Simulation summary

| Compound | Case | Theory | Remark | Result |
|---|---|---|---|---|
| clean Ru(0001) | reaction Hf(NMe2)4 → C8H23HfN4* + H* (by C-H scission; Hf(NMe2)4 = tetrakis(dimethylamido)hafnium) at a full inhibitor layer of methanesulfonic acid (bound by MeSO3H → CH3SO3* + ½ H2; 5.7 per nm²), less one molecule per cell,, surface cell area 1.57 nm² | rev-vdW-DF2//r2SCAN+rVV10 | not checked against measurements; the inhibitors move aside, over an unknown barrier | ETS relative to the separated reactants -0.32 eV; activation energy from the adsorbed state 0.81 eV; ETS(inhibited) − ETS(uninhibited), each at its best site 2.51 eV |
| amorphous HfO₂ with 6.7 OH/nm² | reaction [C2F3O2]* + HfCp(NMe2)3 → NMe2* + [C2F3O2]Hf(C5H5)(NMe2)2* (HfCp(NMe2)3 = (cyclopentadienyl)tris(dimethylamido)hafnium) at a full inhibitor layer of CF3COOH (bound by CF3COOH + OH* → C2O2F3* + H2O; 4.2 per nm²), surface cell area 1.19 nm² | ωB97M-V//r2SCAN+rVV10 | not checked against measurements; an unconfirmed saddle; one patch of a glass that a learned potential made | ETS relative to the separated reactants 0.21 eV; activation energy from the adsorbed state 1.00 eV |
| SiOCH model surface of methylated a-SiO₂ (2.8 Si-CH₃/nm², 1.4 OH/nm²) | reaction [C2H3O2]* + Ru(C6H6)(chd) → [C2H3O2]Ru(C6H6)* + chd (Ru(C6H6)(chd) = (benzene)(1,3-cyclohexadiene)ruthenium) at a full inhibitor layer of acetic acid (bound by AcOH + OH* → C2H3O2* + H2O; 0.7 per nm²), surface cell area 1.45 nm² | HSE06-D3(BJ)//r2SCAN+rVV10 | not checked against measurements; from a constrained structure, not a true saddle; one patch of a glass that a learned potential made; the products lie above the transition state; the slab may have a lower form | ETS relative to the separated reactants 2.59 eV |
| amorphous Si₃N₄, surface groups: 4.3 NH₂/nm² + 4.3 NH/nm² | reaction N-H* + MoO2Br2 → N-MoO2Br* + HBr at a full inhibitor layer of acetic acid (bound by AcOH + NH2* → C2H3O2* + NH3; 4.3 per nm²), surface cell area 1.16 nm² | HSE06-D3(BJ)//r2SCAN+rVV10 | not checked against measurements; its edge-sharing tetrahedra may be unusually reactive; one patch of a glass that a learned potential made; the slab has a lower form | ETS relative to the separated reactants 0.36 eV; activation energy from the adsorbed state 1.51 eV; ETS(inhibited) − ETS(uninhibited), each at its best site 1.55 eV; reaction energy to the adsorbed products, relative to the separated reactants -0.22 eV; reaction energy between isolated reactants and isolated products -0.21 eV |
| clean TiN(100) surface | reaction HfCl4 → HfCl4* (between the inhibitors) at a full inhibitor layer of butanal (bound by butanal → C4H7O* + ½ H2; 5.6 per nm²), less one molecule per cell,, surface cell area 1.78 nm² | optB88-vdW//r2SCAN+rVV10 | not checked against measurements; the top may be a constrained point on the way into the layer | ETS relative to the separated reactants -0.39 eV; activation energy from the adsorbed state 0.10 eV |
| amorphous organosilica (SiCOH) with a quarter of its siloxane linkages replaced by Si-CH₂-Si (represented by Si₃₂C₁₆O₄₈H₃₂) | reaction Si-C + H2 → Si-H + H-C of one molecule with one Si-C bond, at one 1.86 Å Si–C linkage selected for a low-energy saddle point, target Si bonded to 1 O and 3 C, leaving C to 2 H and 2 Si, with Si–C–X angles of 99°, 107° and 132° | rev-vdW-DF2 on r2SCAN+rVV10 geometries | barely checked against measurements; the glass is a bond-switching model; other bonds change too; probably about 0.2 eV too low, to judge by coupled cluster on molecules | TS energy (relative to the isolated molecule and bare glass) 2.68 eV; activation energy relative to the molecule's lowest-energy state next to the bond 2.64 eV |
| bare Cu(111) | reaction [C6H4N3]* + HfCp(NMe2)3 → NMe2* + [C6H4N3]Hf(C5H5)(NMe2)2* (HfCp(NMe2)3 = (cyclopentadienyl)tris(dimethylamido)hafnium) at a full inhibitor layer of benzotriazole (bound by benzotriazole → C6H4N3* + ½ H2; 4.7 per nm²), 1.48 nm² cell | rev-vdW-DF2//r2SCAN+rVV10 | not checked against measurements; a structure isn't fully relaxed; a surface atom is drawn up, over an unknown barrier; from a constrained structure, not a true saddle | ETS relative to the separated reactants 6.32 eV; activation energy from the adsorbed state 6.88 eV |
| amorphous SiCN:H dielectric whose H atomic fraction is 39% (represented by Si₃₆N₂₂C₂₈H₅₄) | reaction Si-CH3 + H2O → Si-OH + CH4 of one molecule with one Si-CH3 bond, representative scissile bond of 1.87 Å, attacked Si center bearing 2 N and 2 C, departing C bearing 3 H and 1 Si, angled 110°, 111° and 113° from that bond | r2SCAN+rVV10 | barely checked against measurements; the glass is a bond-switching model; probably about 0.2 eV too low, to judge by coupled cluster on molecules | TS energy (relative to the isolated molecule and bare glass) 1.85 eV; activation energy relative to the molecule's lowest-energy state next to the bond 2.52 eV |
| clean W(110) | reaction [C2H3O2]* + Hf(OiPr)4 → OiPr* + [C2H3O2]Hf(OiPr)3* (Hf(OiPr)4 = tetraisopropoxohafnium) at a full inhibitor layer of acetic acid (bound by AcOH → C2H3O2* + ½ H2; 7.4 per nm²), surface cell area 1.48 nm² | r2SCAN+rVV10 | not checked against measurements; from a constrained structure, not a true saddle | ETS relative to the separated reactants 6.32 eV; activation energy from the adsorbed state 7.22 eV |
| hydrogenated amorphous silicon carbide (a-SiC:H, 42 at.% H, Si₄₀C₄₄H₆₀ cell) | reaction Si-C + NH3 → Si-NH2 + H-C of one molecule with one Si-C bond, average of 3 typical bonds | r2SCAN+rVV10 | barely checked against measurements; the glass is a bond-switching model; probably about 0.2 eV too low, to judge by coupled cluster on molecules | TS energy (relative to the isolated molecule and bare glass) 3.65 eV; activation energy relative to the molecule's lowest-energy state next to the bond 3.16 eV |
| amorphous Al2O3 with 7.2 OH per nm² | reaction O-H* + HfCl4 → O-HfCl3* + HCl at a full inhibitor layer of ethanol (bound by EtOH + OH* → C2H5O* + H2O; 5.4 per nm²), less one molecule per cell,, 1.11 nm² cell | HSE06-D3(BJ)//r2SCAN+rVV10 | not checked against measurements; one patch of a glass that a learned potential made; the slab has a lower form | ETS relative to the separated reactants -0.64 eV; activation energy from the adsorbed state 0.92 eV; ETS(inhibited) − ETS(uninhibited), each at its best site 1.24 eV; reaction energy to the adsorbed products, relative to the separated reactants -0.69 eV; reaction energy between isolated reactants and isolated products -0.99 eV |
| bare Mo(110) | reaction MoO2Cl2 → MoO2Cl* + Cl* at a full inhibitor layer of pyrrole (bound by pyrrole → C4H4N* + ½ H2; 4.6 per nm²), 1.54 nm² cell | r2SCAN+rVV10 | not checked against measurements; the inhibitors move aside, over an unknown barrier; the top may be a constrained point on the way into the layer | ETS relative to the separated reactants -0.63 eV |